According to r2SCAN meta-GGA, YNiSi3 (space group Cmmm, no. 65) has a formation energy per atom of -0.71 eV atom⁻¹.

At the r2SCAN meta-GGA level, YPtAl (space group Pnma, no. 62) shows a bare Drude plasma energy of 3.57 eV, a minimum unscreened ħω_p over polarizations of 2.86 eV, a lowest plasmon energy of 15.09 eV, a −ε1/ε2 at 633 nm of 0.18, a percentage of solar radiation absorbed by an opaque slab of 42 % and a luminous transmittance of a 10 nm thick film of 31 %.

At the r2SCAN meta-GGA level, TlCuNpS3 (space group Cmcm, no. 63) shows a mean Bader effective charge QB of Tl of 0.68 e, a mean Bader effective charge QB of Cu of 0.46 e, a mean Bader effective charge QB of Np of 1.99 e and a mean Bader effective charge QB of S of -1.04 e.

According to r2SCAN meta-GGA, Ag4Cl2F3 (space group C2/c, no. 15) has a V/N of 19.8 Å³ per atom.

According to r2SCAN meta-GGA, Ti2Ni2Al (space group P4_2/mnm, no. 136) has a reflectance at 450 nm of 58 %, a reflectance at 550 nm of 59 %, a reflectance at 633 nm of 62 % and a reflectance at 650 nm of 62 %.

According to r2SCAN meta-GGA, Nb2Ni3Al (space group P6_3/mmc, no. 194) has an interband part of Im ε(ω) at a photon energy of 0.5 eV of 73, an interband part of Im ε(ω) at a photon energy of 0.75 eV of 69, an interband part of Im ε(ω) at a photon energy of 1 eV of 46, an interband part of Im ε(ω) at a photon energy of 1.25 eV of 37, an interband part of Im ε(ω) at a photon energy of 1.5 eV of 30 and an interband part of Im ε(ω) at a photon energy of 2 eV of 30.

According to r2SCAN meta-GGA, LaOTeSe2 (space group P4/nmm) has a compression modulus of 64 GPa.

At the r2SCAN meta-GGA level, V12RhSi3 (space group Pmmm) shows an elastic constant C44 of 99.3 GPa, an elastic constant C55 of 101 GPa and an elastic constant C66 of 93.6 GPa.

At the r2SCAN+rVV10 shifted to the HSE06 gap level, ordered InSe0.25S0.75 (space group Pmn2_1, no. 31) shows a refractive index n (λ → ∞) of 2.60, an electronic part of the relative permittivity (εel) of 6.75, a refractive index at a wavelength of 589 nm of 3.15, a long-wavelength Δn of 0.171, a birefringence value (Δn) at λ = 589 nm of 0.834 and a lowest photon energy with direct absorption coefficient α_dir ≥ 1 μm⁻¹ of 1.95 eV.

At the r2SCAN+rVV10 shifted to the HSE06 gap level, Cs5TaS4Br2 (space group Amm2, no. 38) shows a lowest photon energy with direct absorption coefficient α_dir ≥ 1 μm⁻¹ of 4.08 eV, a calculated blueshift of the absorption onset from the bandgap of 0.10 eV, a lowest photon energy with direct absorption coefficient α_dir ≥ 10 μm⁻¹ of 4.17 eV, a direct optical absorption coefficient α at λ = 589 nm of 0.00 per μm and an ideal solar cell efficiency η (thickness L = 0.5 μm, direct absorption) of 0.0 %.

According to r2SCAN meta-GGA, Ti4WGa3 (space group I4/mmm, no. 139) has a V/N of 15.6 Å³ per atom.

According to r2SCAN+rVV10, C6H6N4Ni (space group Pbcn, no. 60) has a number of electrons in occupied 3d states per Ni atom of 8.5, an occupied Ni 3d band center relative to the valence band maximum of -0.89 eV, a number of electrons in occupied 2p states per C atom of 2.7, an occupied C 2p band center relative to the valence band maximum of -5.38 eV, a number of electrons in occupied 2p states per N atom of 3.6 and an occupied N 2p band center relative to the valence band maximum of -5.31 eV.

At the r2SCAN meta-GGA level, SrAu3Ga3 (space group Pmmn, no. 59) shows a principal component of the electric field gradient at the strontium site of -1.88 ×10²¹ V/m², an EFG asymmetry parameter η at the Sr site of 0.18, a magnitude of the Sr quadrupole coupling constant of 13.8 MHz and a position of the highest-frequency peak in the strontium NQR spectrum of 2.30 MHz.

At the r2SCAN meta-GGA level, BiIr2O6 (space group P-31m, no. 162) shows a principal component of the electric field gradient at the bismuth site of -13.3 ×10²¹ V/m², an EFG asymmetry parameter η at the Bi site of 0.00, a magnitude of the Bi quadrupole coupling constant of 136 MHz, a position of the highest-frequency peak in the bismuth NQR spectrum of 22.7 MHz, a principal component of the electric field gradient at the oxygen site of -8.19 ×10²¹ V/m² and an EFG asymmetry parameter η at the O site of 0.15.

According to r2SCAN meta-GGA, Y5ScIn6 (space group Immm) has an interband part of Im ε(ω) at a photon energy of 0.5 eV of 16, an interband part of Im ε(ω) at a photon energy of 0.75 eV of 21, an interband part of Im ε(ω) at a photon energy of 1 eV of 40, an interband part of Im ε(ω) at a photon energy of 1.25 eV of 42, an interband part of Im ε(ω) at a photon energy of 1.5 eV of 32 and an interband part of Im ε(ω) at a photon energy of 2 eV of 25.

According to HSE06 hybrid DFT, C26H20O4 (space group P-1, no. 2) has a calculated min. direct gap of 4.94 eV and a bandgap calculated with spin–orbit coupling (SOC) of 4.93 eV.